Simulation summary

When the (001) surface of KAu3Ga4 (P4/mmm) is calculated with r2SCAN, the workfunction is 2.05 eV. When the Ni₃Ga₂Al(0001) surface (P3̄m1, #164) (ISPIN = 1) is calculated with r2SCAN, the workfunction is 4.63 eV. When the YPd₂Si(110) surface (Pnma, #62) is calculated with r2SCAN, the workfunction is 3.98 eV. We ran r2SCAN on the (213) surface of Pt3Sn (I4/mmm) and found that its workfunction is 5.05 eV. We ran r2SCAN on the Sc₂Zr₂Tl₄C₃(0001) surface (P3̄m1, #164) and found that its workfunction is 3.32 eV. We ran r2SCAN on the TbRu₂P(011) surface (Pnma, #62) and found that its workfunction is 2.87 eV. We ran r2SCAN on the (001) surface of Ti2GaGeC (P21/m) and found that its workfunction is 4.69 eV. We ran r2SCAN on the (001) surface of Nb2GeN (Cmcm) and found that its workfunction is 3.87 eV.